When CaMg$_{2}$(PO$_{4}$)$_{2}$ [P$\bar{3}$] is calculated with r2SCAN, the rms displacement of O along c at 298 K is 0.113 Å and the rms vibrational amplitude of oxygen in a direction perpendicular to c at 298 K is 0.113 Å.
When GeAsP [P2$_{1}$] is calculated with r2SCAN+rVV10, the root mean square displacement (RMSD) of Ge along the crystallographic a axis at 298 K is 0.083 Å, the Ge rms displacement from equilibrium along b, ⟨u_b²⟩^(1/2), at 298 K is 0.083 Å, the rms displacement of Ge along c at 298 K is 0.138 Å, the root mean square displacement (RMSD) of As along the crystallographic a axis at 298 K is 0.095 Å, the As rms displacement from equilibrium along b, ⟨u_b²⟩^(1/2), at 298 K is 0.095 Å and the rms displacement of As along c at 298 K is 0.126 Å.
When strontium metaniobate (SrNb$_{2}$O$_{6}$) [C2/m] is calculated with r2SCAN, the root mean square displacement (RMSD) of O along the crystallographic a axis at 298 K is 0.096 Å, the O rms displacement from equilibrium along b, ⟨u_b²⟩^(1/2), at 298 K is 0.097 Å and the rms displacement of O along c at 298 K is 0.098 Å.
We ran r2SCAN+U on ZnCoTi(PO$_{4}$)$_{3}$ [R3c] and found that its rms displacement of P along c at 298 K is 0.078 Å, its rms vibrational amplitude of phosphorus in a direction perpendicular to c at 298 K is 0.067 Å, its rms displacement of O along c at 298 K is 0.103 Å and its rms vibrational amplitude of oxygen in a direction perpendicular to c at 298 K is 0.101 Å.
When Hg(NH2)Cl [Pmma] is calculated with r2SCAN+rVV10, the root mean square displacement (RMSD) of H along the crystallographic a axis at 298 K is 0.209 Å, the H rms displacement from equilibrium along b, ⟨u_b²⟩^(1/2), at 298 K is 0.201 Å, the rms displacement of H along c at 298 K is 0.196 Å, the root mean square displacement (RMSD) of Cl along the crystallographic a axis at 298 K is 0.178 Å, the Cl rms displacement from equilibrium along b, ⟨u_b²⟩^(1/2), at 298 K is 0.142 Å and the rms displacement of Cl along c at 298 K is 0.149 Å.
We ran r2SCAN+U on BaTb2NiO5 [Immm] and found that its root mean square displacement (RMSD) of Ni along the crystallographic a axis at 298 K is 0.050 Å, its Ni rms displacement from equilibrium along b, ⟨u_b²⟩^(1/2), at 298 K is 0.088 Å, its rms displacement of Ni along c at 298 K is 0.077 Å, its root mean square displacement (RMSD) of O along the crystallographic a axis at 298 K is 0.085 Å, its O rms displacement from equilibrium along b, ⟨u_b²⟩^(1/2), at 298 K is 0.095 Å and its rms displacement of O along c at 298 K is 0.082 Å.
We ran r2SCAN on CaY$_{2}$Si$_{2}$S$_{8}$ [Cc] and found that its root mean square displacement (RMSD) of Ca along the crystallographic a axis at 298 K is 0.146 Å, its Ca rms displacement from equilibrium along b, ⟨u_b²⟩^(1/2), at 298 K is 0.133 Å, its rms displacement of Ca along c at 298 K is 0.132 Å, its root mean square displacement (RMSD) of Y along the crystallographic a axis at 298 K is 0.110 Å, its Y rms displacement from equilibrium along b, ⟨u_b²⟩^(1/2), at 298 K is 0.123 Å and its rms displacement of Y along c at 298 K is 0.109 Å.
We ran r2SCAN on L10 PdHg and found that its rms displacement of Pd along c at 298 K is 0.101 Å, its rms vibrational amplitude of palladium in a direction perpendicular to c at 298 K is 0.102 Å, its rms displacement of Hg along c at 298 K is 0.096 Å and its rms vibrational amplitude of mercury in a direction perpendicular to c at 298 K is 0.090 Å.
When Ho$_{2}$Cu$_{2}$In [P4/mbm] is calculated with r2SCAN, the rms displacement of Ho along c at 298 K is 0.088 Å, the rms vibrational amplitude of holmium in a direction perpendicular to c at 298 K is 0.094 Å, the rms displacement of Cu along c at 298 K is 0.112 Å, the rms vibrational amplitude of copper in a direction perpendicular to c at 298 K is 0.096 Å, the rms displacement of In along c at 298 K is 0.126 Å and the rms vibrational amplitude of indium in a direction perpendicular to c at 298 K is 0.090 Å.
When BiNiO(AsO$_{4}$) [P$\bar{1}$] is calculated with r2SCAN+U, the root mean square displacement (RMSD) of As along the crystallographic a axis at 298 K is 0.075 Å, the As rms displacement from equilibrium along b, ⟨u_b²⟩^(1/2), at 298 K is 0.072 Å, the rms displacement of As along c at 298 K is 0.067 Å, the root mean square displacement (RMSD) of O along the crystallographic a axis at 298 K is 0.092 Å, the O rms displacement from equilibrium along b, ⟨u_b²⟩^(1/2), at 298 K is 0.097 Å and the rms displacement of O along c at 298 K is 0.091 Å.
When Na2BSO4F3 [P-1] is calculated with r2SCAN, the root mean square displacement (RMSD) of Na along the crystallographic a axis at 298 K is 0.146 Å, the Na rms displacement from equilibrium along b, ⟨u_b²⟩^(1/2), at 298 K is 0.140 Å, the rms displacement of Na along c at 298 K is 0.143 Å, the root mean square displacement (RMSD) of B along the crystallographic a axis at 298 K is 0.111 Å, the B rms displacement from equilibrium along b, ⟨u_b²⟩^(1/2), at 298 K is 0.118 Å and the rms displacement of B along c at 298 K is 0.110 Å.
We ran r2SCAN+rVV10 on Rb$_{5}$CuO$_{2}$Te [P4/mmm] and found that its rms displacement of Rb along c at 298 K is 0.170 Å, its rms vibrational amplitude of rubidium in a direction perpendicular to c at 298 K is 0.164 Å, its rms displacement of Cu along c at 298 K is 0.121 Å, its rms vibrational amplitude of copper in a direction perpendicular to c at 298 K is 0.124 Å, its rms displacement of O along c at 298 K is 0.125 Å and its rms vibrational amplitude of oxygen in a direction perpendicular to c at 298 K is 0.145 Å.
We ran r2SCAN+U on CaFeSn(PO$_{4}$)$_{3}$ [R3c] and found that its rms displacement of P along c at 298 K is 0.074 Å, its rms vibrational amplitude of phosphorus in a direction perpendicular to c at 298 K is 0.064 Å, its rms displacement of O along c at 298 K is 0.106 Å and its rms vibrational amplitude of oxygen in a direction perpendicular to c at 298 K is 0.112 Å.
When potassium plumbate (K$_{2}$PbO$_{3}$) [Pnma] is calculated with r2SCAN, the root mean square displacement (RMSD) of K along the crystallographic a axis at 298 K is 0.136 Å, the K rms displacement from equilibrium along b, ⟨u_b²⟩^(1/2), at 298 K is 0.125 Å, the rms displacement of K along c at 298 K is 0.137 Å, the root mean square displacement (RMSD) of Pb along the crystallographic a axis at 298 K is 0.077 Å, the Pb rms displacement from equilibrium along b, ⟨u_b²⟩^(1/2), at 298 K is 0.099 Å and the rms displacement of Pb along c at 298 K is 0.105 Å.
We ran r2SCAN+U+rVV10 on TlMnCl3 [Pnma] and found that its root mean square displacement (RMSD) of Cl along the crystallographic a axis at 298 K is 0.140 Å, its Cl rms displacement from equilibrium along b, ⟨u_b²⟩^(1/2), at 298 K is 0.127 Å and its rms displacement of Cl along c at 298 K is 0.134 Å.
When Mg$_{2}$Cd$_{2}$TeSe$_{3}$ [C2] is calculated with r2SCAN+rVV10, the root mean square displacement (RMSD) of Mg along the crystallographic a axis at 298 K is 0.130 Å, the Mg rms displacement from equilibrium along b, ⟨u_b²⟩^(1/2), at 298 K is 0.132 Å, the rms displacement of Mg along c at 298 K is 0.133 Å, the root mean square displacement (RMSD) of Cd along the crystallographic a axis at 298 K is 0.142 Å, the Cd rms displacement from equilibrium along b, ⟨u_b²⟩^(1/2), at 298 K is 0.144 Å and the rms displacement of Cd along c at 298 K is 0.143 Å.